AlO$_{8}$ScTa$_{2}$ (Imm2) was studied in r²SCAN, where its V/N equals 11.1 Å³ per atom.